With PBEsol ΔSCF on r2SCAN+rVV10 geometries, we obtain for a surface Ta atom (bonded to 10 Ta, and to 2 Si of the adsorbate; 0.1 Å below the adsorbate-free surface's top heavy atom) beside reacted Si2Cl6 (split into ClSi (on Ta), 5 × Cl (on Ta) and Si (on Ta)) on pristine Ta(110) (at a coverage of 0.81/nm²) (remark: its lab check passed, but had no case like this; other products may be lower) a core-level Ta 4f7/2 binding energy (from the Fermi level, calibrated to one measured line) of 21.43 eV and a core-level Ta 4f7/2 binding-energy shift (relative to the substrate's own line) of -0.13 eV.